DFT results

rock salt BaTe, (001) in-plane biaxial strain of -2%
functional: PBEsol on HSE06 bands with spin–orbit coupling
orientation-averaged electron mobility at room temperature: 63.64 cm²/(V s)
mean electron mobility in the plane of strain at room temperature: 65.83 cm²/(V s)
electron drift mobility at room temperature, perpendicular to the strain plane: 59.26 cm²/(V s)
one-third of the trace of the hole mobility tensor at room temperature: 48.85 cm²/(V s)
μ$_h$ (strain-plane average, 300 K): 59.66 cm²/(V s)
μ$_h$,⊥ (⊥ to strained plane, T = 300 K): 27.21 cm²/(V s)

C$_2$HfSi (P3m1), -0.8% uniaxial deformation along [1-100]
functional: PBEsol on HSE06 bands with spin–orbit coupling
remark: doubtful
orientation-averaged electron mobility at room temperature: 567.8 cm²/(V s)
longitudinal electron mobility (parallel to stress, 300 K): 795.3 cm²/(V s)
mean electron mobility transverse to the applied stress at room temperature: 454.1 cm²/(V s)

ScGaN2 (P3m1)
functional: PBEsol on HSE06 bands with spin–orbit coupling
orientation-averaged electron mobility at room temperature: 684.9 cm²/(V s)
electron mobility perpendicular to the c axis at room temperature: 848.2 cm²/(V s)
electron mobility parallel to c at room temperature: 358.2 cm²/(V s)
mean electron mobility in the plane of strain at room temperature: 848.2 cm²/(V s)
electron drift mobility at room temperature, perpendicular to the strain plane: 358.2 cm²/(V s)

Al$_2$BGaN$_4$ (I-42m)
functional: PBEsol on HSE06 bands with spin–orbit coupling
orientation-averaged electron mobility at room temperature: 630.8 cm²/(V s)
electron mobility perpendicular to the c axis at room temperature: 746.2 cm²/(V s)
electron mobility parallel to c at room temperature: 400.1 cm²/(V s)
mean electron mobility in the plane of strain at room temperature: 573.1 cm²/(V s)
electron drift mobility at room temperature, perpendicular to the strain plane: 746.2 cm²/(V s)
one-third of the trace of the hole mobility tensor at room temperature: 51.85 cm²/(V s)

AlGa$_2$N$_3$ (I-4m2), (001) in-plane biaxial strain of +0.5%
functional: PBEsol on HSE06 bands with spin–orbit coupling
orientation-averaged electron mobility at room temperature: 1246 cm²/(V s)
mean electron mobility in the plane of strain at room temperature: 1239 cm²/(V s)
electron drift mobility at room temperature, perpendicular to the strain plane: 1261 cm²/(V s)
one-third of the trace of the hole mobility tensor at room temperature: 57.52 cm²/(V s)
μ$_h$ (strain-plane average, 300 K): 58.83 cm²/(V s)
μ$_h$,⊥ (⊥ to strained plane, T = 300 K): 54.89 cm²/(V s)

zinc blende CdTe, (001) in-plane biaxial strain of +0.5%
functional: PBEsol on HSE06 bands with spin–orbit coupling
orientation-averaged electron mobility at room temperature: 1287 cm²/(V s)
mean electron mobility in the plane of strain at room temperature: 1284 cm²/(V s)
electron drift mobility at room temperature, perpendicular to the strain plane: 1293 cm²/(V s)
one-third of the trace of the hole mobility tensor at room temperature: 101.5 cm²/(V s)
μ$_h$ (strain-plane average, 300 K): 97.41 cm²/(V s)
μ$_h$,⊥ (⊥ to strained plane, T = 300 K): 109.6 cm²/(V s)
lab value: CdTe (F-43m): hole mobility = 100 cm²/(V s) (300 K, undoped); unstrained CdTe (F-43m): electron mobility = 1050 cm²/(V s) (300 K, low field)

B3 OZn
functional: PBEsol on HSE06 bands with spin–orbit coupling
orientation-averaged electron mobility at room temperature: 312.6 cm²/(V s)
mean electron mobility in the plane of strain at room temperature: 312.6 cm²/(V s)
electron drift mobility at room temperature, perpendicular to the strain plane: 312.6 cm²/(V s)
lab value: OZn (wurtzite, P63mc): electron mobility = 200 cm²/(V s) (bulk)

ordered In$_{0.5}$Ga$_{0.5}$N (P3m1), (0001) in-plane biaxial strain of +2.4%
functional: PBEsol on HSE06 bands with spin–orbit coupling
orientation-averaged electron mobility at room temperature: 1751 cm²/(V s)
mean electron mobility in the plane of strain at room temperature: 1737 cm²/(V s)
electron drift mobility at room temperature, perpendicular to the strain plane: 1778 cm²/(V s)
one-third of the trace of the hole mobility tensor at room temperature: 41.16 cm²/(V s)
μ$_h$ (strain-plane average, 300 K): 46.77 cm²/(V s)
μ$_h$,⊥ (⊥ to strained plane, T = 300 K): 29.96 cm²/(V s)